Computed values

Within r2SCAN, iron-cobalt-boron metallic glass (68 at.% Fe, 22 at.% Co and 10 at.% B) (remark: a learned potential made the glass) is found to have a Young's modulus of 140.563 GPa.
Within r2SCAN + SOC, Cd5OS4 [I-4m2] (remark: The undoped crystal's own electrons and holes change the coefficient by 10 μV/K or more up to 10¹⁸ per cm³ at 900 K, and the second set's often at heavier doping and lower temperature too. Those values hang on the gap, and on giving electrons and holes the same relaxation time. r2SCAN usually makes a gap too narrow. HSE06 gives these bands a gap of 1.73 eV) is found to have an intrinsic S at 600 K of -786 uV/K.
orthorhombic CaB5O7F3 [Cmc2_1] (temperature: 600 K) was studied in r2SCAN, where its lattice heat conductivity equals 1.8 W/m·K, its κ_L (isotopically pure) equals 1.9 W/m·K, its κ_L at 100 nm grain size equals 1.8 W/m·K, its phonon thermal diffusivity equals 0.57 mm²/s and its C_v-weighted anharmonic phonon linewidth as % of frequency equals 3.6.
monoclinic Ba2IrF8 [C2/m] was studied in r2SCAN, where its V_zz(Ir) equals -38.9 ×10²¹ V/m² and its Ir-site field-gradient asymmetry parameter equals 0.61.
V_Sb in rhombohedral SrLaSbTe [R3m] was studied in DD-RSH-CAM, where its charge-state transition level (3+/2+) referenced to the VBM equals 0.27 eV and its charge-state transition level (3+/2+) under the CBM equals 0.65 eV.
Within r2SCAN, hexagonal Mg6AuAl2 [P-62m] is found to have a V_zz(Au) of 13.3 ×10²¹ V/m², an Au-site field-gradient asymmetry parameter of 0.00, a magnitude of C_Q(Au) of 176 MHz and a position of the highest-frequency peak in the gold NQR spectrum of 88.0 MHz.
orthorhombic BaYAuTe2Se [Cmcm] was studied in HSE06 + SOC, where its undoped thermopower at 900 K with ∇T along a equals -8 uV/K.
Within r2SCAN+rVV10 with HSE06 band edges, C2/c Bi2Se3O10(100) on P-4m2 Si3Ge(110) [diamond structure (100)] (remark: this method missed its lab check) is found to have a CBO (Bi2Se3O10 − Si3Ge) of 2.11 eV.